Computed values

crystal	space group	system	theory	remark	result
gaseous BF2Cl⁺	-	doublet, cation of: chlorodifluoroborane	ωB97X-D3(BJ)	-	centre-to-ligand B–F distance 1.275 angstrom; B–Cl separation 1.923 angstrom; bond angle ∠(Cl–B–F) 112 degrees; angle between two B–F bonds 136 degrees
CH2CCC on the Ni/Si-terminated NiSi(111) surface at an initial Si adatom coverage of 13.0 nm⁻²	-	slab cell with a surface area of 1.16 nm²	optB88-vdW//rev-vdW-DF2	the same calculation in rev-vdW-DF2 missed its lab check on clean surfaces; the surface itself rearranges	E_f (vs. CH4(g), H2(g)) 6.02 eV; change in adsorbate binding energy from the clean surface (positive = weakened, negative = strengthened) 1.03 eV
the gas-phase reaction Hf(CH3)2Cp2 + cyclo[CH2SiH2CH2SiH2] → Hf(CH2SiH2CH2SiH2(cyclo[CHCHCHCHCH]))(CH3)2Cp	-	second reactant: a molecular model of a carbosilane ring of two Si; surface modeled: a low-k organosilicate	transition-state theory with Eckart tunneling on ωB97M-V//ωB97X-D3(BJ)	not checked against measurements; another of the model's groups binds in the highest saddle, which may lie too low; part of the path wasn't followed, so the barrier may be higher	log10 rate constant (cm3 molecule-1 s-1, 100 °C, high-P limit) -45.9; log10 rate constant (cm3 molecule-1 s-1, 200 °C, high-P limit) -39.6; log10 rate constant (cm3 molecule-1 s-1, 300 °C, high-P limit) -35.4; log10 rate constant (cm3 molecule-1 s-1, 400 °C, high-P limit) -32.5
gaseous SiF2Cl⁻	-	singlet, anion of: chlorodifluorosilyl radical	ωB97X-D3(BJ)	-	centre-to-ligand Si–F distance 1.663 angstrom; Si–Cl separation 2.248 angstrom; bond angle ∠(Cl–Si–F) 96 degrees; angle between two Si–F bonds 97 degrees
α-phase Al2O3(0001) surface after hydroxylation, with an areal density of bridging OH of 15.3 nm⁻²	-	reaction O-H* + SiH3(NSi2H6) → O-SiH3* + disilazane (first ligand exchange), in-plane supercell area 1.37 nm²	ωB97M-V//r²SCAN+rVV10	not checked against measurements	energy of adsorption before reaction, with negative values for bound states -0.65 eV; E_rxn (separated products vs. separated reactants) -0.42 eV; energy change from the separated reactants to the separated products, at the energetically preferred site found -0.62 eV; energy change from separated reactants to products still adsorbed on the surface -1.29 eV; E_des (product) 0.88 eV
methylated amorphous SiO2 with 2.8 Si-CH3/nm² and 1.4 OH/nm² (model of SiOCH)	-	reaction O-H* + Si2Cl6 → O-Si(SiCl3)Cl2* + HCl at a full inhibitor layer of (dimethylamino)trimethylsilane (bound by SiMe3(NMe2) + H* → SiC3H9* + C2H7N; 0.7 per nm²), 1.45 nm² slab cell, gas phase at 10 Pa	transition-state theory on ωB97M-V//r²SCAN+rVV10	not checked against measurements; one patch of a glass that a learned potential made; the slab may have a lower form; with estimated vibrations	log10 of the net rate per site in s⁻¹ at 250 °C, ignoring competing reactions -9.8; log10 of the net rate per site in s⁻¹ at 400 °C, ignoring competing reactions -7.9; log10 of the net rate per site in s⁻¹ at 550 °C, ignoring competing reactions -6.7
an adatom of Cr on free-standing monolayer 2H-MoS2	-	-	dielectric-dependent range-separated hybrid r²SCAN	such values missed their lab check	(0/+) donor level above the valence band 1.77 eV; (0/+) donor level below the conduction band 0.98 eV; defect level ε(+1/0) with respect to the vacuum level -4.89 eV
carbon (C)	Fd-3m	interstitial oxygen, neutral charge state	r2SCAN meta-GGA	-	O-C bond length (2 nearest C atoms) 1.27 angstrom; interatomic distance r(O–C) to the 3rd through 4th closest C atoms 1.89 angstrom
amorphous indium gallium zinc oxide with an atomic ratio of In:Ga:Zn = 2:1:1	-	In atom (bonded to 5 O; 3.26 Å from the defect) at interstitial H (charge -1; as H on metal; nearest metals Ga at 1.6 Å, Zn at 2.4 Å, In at 2.7 Å, In at 3.3 Å and In at 3.3 Å)	LAK on r²SCAN geometries	such values missed their lab check, which had only other elements; a learned potential made the glass; usually not the lowest form at this charge	quadrupole coupling constant C_Q of ¹¹⁵In 204 MHz
a-InGaZnO4	-	O atom (bonded to 1 In, 1 Ga and 2 Zn at 1.92 to 2.18 Å), pristine structure from quench run 4	r²SCAN with semicore states	such values missed their lab check; a learned potential made the glass; the sign means little, as η is near 1	C_Q(¹⁷O) 1.52 MHz
O2(ads) → 2 O(ads) on acac-covered Ru(0001) (2.5 ligands nm⁻²)	-	1.59 nm² cell, acac: acetylacetonate	harmonic transition-state theory on rev-vdW-DF2	this method missed its lab check on clean surfaces' barriers; the barrier may be far too high, as the top wasn't joined to the reactant; any barrier to entering the layer is left out; no saddle, as the path falls straight to the products	log10 of the unblocked reaction probability per gas-surface encounter at 300 °C (no blocking by the layer) 0.0
Si–Br bond cleavage by F⁻ in SiH2(SiH3)–Br (a cluster model of halogen-etched silicon) in aqueous solution	-	explicit solvation by 3 further H2O, 1 mol dm⁻³ etchant, by an associative mechanism	ωB97M-V/SMD//B3LYP-D4	this method missed its lab check	electronic energy of the reactant complex relative to the isolated reactants -24.6 kJ/mol; ΔEel(separated reactants → intermediate adduct) -98.9 kJ/mol; product complex (PC) electronic energy relative to infinitely separated reactants -118.2 kJ/mol
alpha-Ga2O3	R-3c	C on O's site	HSE06 hybrid DFT	-	shortest C–O bond length, q = +4 1.31 angstrom; off-center displacement of C (charge state +4) 1.49 angstrom; shortest C–O bond length, q = +2 1.47 angstrom; off-center displacement of C (charge state +2) 1.20 angstrom; shortest C–Ga bond length, q = -1 1.93 angstrom; off-center displacement of C (charge state -1) 0.01 angstrom
indium zinc oxide (amorphous, 1 In per 1 Zn)	-	nearest metal to an H on metal at interstitial H (charge -1)	LAK on r²SCAN geometries	such values missed their lab check, which had only other elements; a learned potential made the glass; some sites include a lasting rearrangement of the glass; most sites probably have a lower form	mean abs(C_Q) of ¹¹⁵In over 6 sites where the atom is In 265 MHz; unsigned quadrupolar coupling C_Q of the ¹¹⁵In nucleus, lowest value among 6 sites where the species is In 147 MHz; max abs(C_Q) for ¹¹⁵In over 6 sites where that atom is In 413 MHz; 1σ scatter of absolute ¹¹⁵In C_Q values over 6 sites occupied by In 108 MHz
orthorhombic Hf0.5Zr0.5O2(100) on amorphous SiO2	-	O atom (bonded to 1 Si at 1.63 Å, 1 Hf at 2.17 Å and 1 Zr at 2.18 Å; 0.1 Å into the amorphous SiO2 from the interface) in a stack	r²SCAN ΔSCF on HSE06 geometries	atoms' shifts narrowly missed their lab check; one small model of the interface; the alloy is an ordered stand-in; includes this model's interface dipole	O 1s binding energy minus its mean value inside the orthorhombic Hf0.5Zr0.5O2 0.45 eV
CH* -> C* + H* on Al-terminated RuAl(100)	-	-	rev-vdW-DF2	this method missed its lab check; the barrier may be too low, as DFT didn't follow the whole path	Ea from the adsorbed reactant 1.45 eV